DFT results

Compound & Space group & Functional & Result \\
\hline
Ti3Pt5 & Fmmm, orthorhombic & r2SCAN & nearest neighbours (Ti–Pt) 2.66 Å \\
MnCoRh6 & P4/mmm, tetragonal & r2SCAN & nearest neighbours (Rh–Rh) 2.64 Å; nearest neighbours (Co–Rh) 2.65 Å; nearest neighbours (Mn–Rh) 2.67 Å \\
BaAu3Al & Immm, orthorhombic & r2SCAN & nearest neighbours (Au–Al) 2.46 Å; nearest neighbours (Ba–Au) 3.46 Å \\
BaSr3Cu2Co2O12 & Cmm2, orthorhombic & r2SCAN+U & nearest neighbours (Co–O) 1.81 Å; nearest neighbours (Cu–O) 1.90 Å; nearest neighbours (Sr–O) 2.64 Å; nearest neighbours (Ba–O) 2.71 Å \\
Y3RuAl3 & C2/m & r2SCAN & nearest neighbours (Ru–Al) 2.48 Å; nearest neighbours (Al–Al) 2.69 Å; nearest neighbours (Y–Ru) 2.85 Å; nearest neighbours (Y–Al) 3.07 Å \\
YScPTe & R3m & r2SCAN & nearest neighbours (Sc–P) 2.64 Å; nearest neighbours (Y–P) 2.80 Å; nearest neighbours (Sc–Te) 3.00 Å \\
rhenium(IV) oxide (ReO2) & Pbcn, orthorhombic & r2SCAN & nearest neighbours (Re–O) 1.99 Å \\
CaZn4Sn3 & P4/mmm, tetragonal & r2SCAN & nearest neighbours (Zn–Sn) 2.70 Å; nearest neighbours (Ca–Zn) 3.57 Å \\
SrIn2SnO6 & R-3, rhombohedral & r2SCAN & nearest neighbours (Sn–O) 2.09 Å; nearest neighbours (In–O) 2.13 Å; nearest neighbours (Sr–O) 2.55 Å \\
Cr2As3 & C2/m, monoclinic & r2SCAN & nearest neighbours (Cr–As) 2.44 Å; nearest neighbours (As–As) 2.45 Å \\
C8H8OS & P21/c & r2SCAN+rVV10 & nearest neighbours (C–H) 1.08 Å; nearest neighbours (C–O) 1.25 Å; nearest neighbours (C–C) 1.37 Å; nearest neighbours (C–S) 1.74 Å \\
K2MnU3O12 & R-3m, rhombohedral & r2SCAN+U & nearest neighbours (Mn–O) 1.88 Å; nearest neighbours (U–O) 1.98 Å; nearest neighbours (K–O) 3.20 Å \\
MnCoGe4 & I4/m, tetragonal & r2SCAN & nearest neighbours (Co–Ge) 2.50 Å; nearest neighbours (Mn–Co) 2.52 Å; nearest neighbours (Mn–Ge) 2.62 Å \\
Na2LiUS4 & P2/m, monoclinic & r2SCAN & nearest neighbours (U–S) 2.52 Å; nearest neighbours (Li–S) 2.61 Å; nearest neighbours (Na–S) 2.82 Å \\
Nb3SeI6Cl & P3m1, trigonal & r2SCAN+rVV10 & nearest neighbours (Nb–Se) 2.52 Å; nearest neighbours (Nb–I) 2.74 Å; nearest neighbours (Nb–Cl) 2.83 Å \\
Sr2ZrSnO6 & Fm-3m, cubic & r2SCAN & nearest neighbours (Sn–O) 2.04 Å; nearest neighbours (Zr–O) 2.07 Å; nearest neighbours (Sr–O) 2.90 Å \\
CeCoSi2 & Cmcm, orthorhombic & r2SCAN & nearest neighbours (Co–Si) 2.25 Å; nearest neighbours (Ce–Si) 3.04 Å \\
Ba3Al2UO8 & P-3m1, trigonal & r2SCAN+U & nearest neighbours (Al–O) 1.71 Å; nearest neighbours (U–O) 2.25 Å; nearest neighbours (Ba–O) 2.36 Å \\
lead manganite (PbMnO3) & P2/c, monoclinic & r2SCAN+U+rVV10 & nearest neighbours (Mn–O) 1.91 Å; nearest neighbours (Pb–O) 2.29 Å \\
K2Ni(H2P2O7)2·2H2O & P-1, triclinic & r2SCAN+U & nearest neighbours (H–O) 0.98 Å; nearest neighbours (P–O) 1.50 Å; nearest neighbours (Ni–O) 2.06 Å; nearest neighbours (K–O) 2.76 Å \\
RhPt3Zn4 & P4/mmm & r2SCAN & nearest neighbours (Pt–Zn) 2.61 Å; nearest neighbours (Rh–Zn) 2.61 Å \\
BaMgZnV2O8 & Iba2 & r2SCAN & nearest neighbours (V–O) 1.69 Å; nearest neighbours (Mg–O) 2.04 Å; nearest neighbours (Zn–O) 2.05 Å; nearest neighbours (Ba–O) 2.76 Å \\
Cs2UF8 & Imm2, orthorhombic & r2SCAN & nearest neighbours (U–F) 2.10 Å; nearest neighbours (Cs–F) 2.89 Å \\
C17H13FO2 & P-1, triclinic & r2SCAN+rVV10 & nearest neighbours (H–O) 0.97 Å; nearest neighbours (C–H) 1.08 Å; nearest neighbours (C–F) 1.35 Å; nearest neighbours (C–O) 1.36 Å; nearest neighbours (C–C) 1.37 Å \\